| Formula | Symmetry | Method | Remark | Heat of formation [eV per atom] |
|---|---|---|---|---|
| orthorhombic Mo3CAs | Cmcm, orthorhombic | LDA | doubtful: it includes the strain energy of another functional's geometry | -0.14 |
| cubic NaPbCoH6 | F-43m, cubic | RPA@r²SCAN | - | 0.03 |
| orthorhombic Nb5Ag3 | Cmm2, orthorhombic | r²SCAN | - | 0.11 |
| trigonal Ga2TeSe | P-3m1, trigonal | PET-OMAD-S+D3(BJ) (machine-learned potential) | - | -0.36 |
| tetragonal Li4HfS4 | I-42m, tetragonal | WC | - | -1.40 |
| tetragonal Sc5Ni4Ga | P4/mmm, tetragonal | GGA-PBEsol | - | -0.53 |
| monoclinic Ca2NiN2 | C2/m, monoclinic | LDA | doubtful: it includes the strain energy of another functional's geometry | -0.92 |
| monoclinic Sr2Zr3O8 | C2/m, monoclinic | LDA | doubtful: it includes the strain energy of another functional's geometry | -3.76 |